{"compound": "PdSbAs", "space_group": "P213", "method": "DFT (r2SCAN)", "density [g/cm^3]": 8.13, "ΔE vs. competing phases [meV per atom]": 11, "energy of cohesion [eV atom⁻¹]": 3.50, "Fermi-level density of states [per eV per atom]": 0.25}
{"compound": "Zr3MoSi4O16", "space_group": "Pmm2", "method": "DFT (r2SCAN)", "density [g/cm^3]": 4.71, "ΔE vs. competing phases [meV per atom]": 78, "energy of cohesion [eV atom⁻¹]": 6.75}
{"compound": "Ti5Ni16", "space_group": "P-6m2", "system": "no spin", "method": "DFT (r2SCAN)", "density [g/cm^3]": 8.13, "energy of cohesion [eV atom⁻¹]": 5.07, "Fermi-level density of states [per eV per atom]": 0.53}
{"compound": "α-Y2Si2O7", "space_group": "P-1", "method": "DFT (PBEsol)", "density [g/cm^3]": 4.32, "ΔE vs. competing phases [meV per atom]": 31, "experimental value": "density 4.18 g/cm³ (α, theoretical (X-ray) density)"}
{"compound": "Fe2Au3B", "space_group": "P21/m", "method": "DFT (r2SCAN)", "density [g/cm^3]": 14.46, "ΔE vs. competing phases [meV per atom]": 107, "energy of cohesion [eV atom⁻¹]": 4.31, "Fermi-level density of states [per eV per atom]": 0.41}
{"compound": "CsSc3Te5", "space_group": "C2/m", "method": "r2SCAN+rVV10", "density [g/cm^3]": 5.09, "ΔE vs. competing phases [meV per atom]": 15, "energy of cohesion [eV atom⁻¹]": 4.36}
{"compound": "Mn2Al3", "space_group": "I4/mmm", "method": "DFT (r2SCAN)", "density [g/cm^3]": 4.46, "ΔE vs. competing phases [meV per atom]": 35, "energy of cohesion [eV atom⁻¹]": 3.71, "Fermi-level density of states [per eV per atom]": 0.34}
{"compound": "Y2TiSb4F30", "space_group": "C2/m", "method": "DFT (r2SCAN)", "density [g/cm^3]": 3.96, "ΔE vs. competing phases [meV per atom]": -6, "energy of cohesion [eV atom⁻¹]": 4.37}
{"compound": "Ni2GeSb", "space_group": "Pmmn", "method": "DFT (r2SCAN)", "density [g/cm^3]": 8.40, "ΔE vs. competing phases [meV per atom]": 27, "energy of cohesion [eV atom⁻¹]": 4.16, "Fermi-level density of states [per eV per atom]": 0.57}
{"compound": "ordered Ba0.5Sr0.5I2", "space_group": "P212121", "method": "r2SCAN+rVV10", "density [g/cm^3]": 4.66, "ΔE vs. competing phases [meV per atom]": 22, "energy of cohesion [eV atom⁻¹]": 3.66}
{"compound": "CdIn2S4", "space_group": "Imma", "method": "DFT (r2SCAN)", "density [g/cm^3]": 4.80, "ΔE vs. competing phases [meV per atom]": 53, "energy of cohesion [eV atom⁻¹]": 3.29, "experimental value": "CdIn2S4 (spinel, Fd-3m): density 4.93 g/cm³"}
{"compound": "ZnTiTeO6", "space_group": "P321", "method": "DFT (r2SCAN)", "density [g/cm^3]": 5.76, "energy of cohesion [eV atom⁻¹]": 4.79}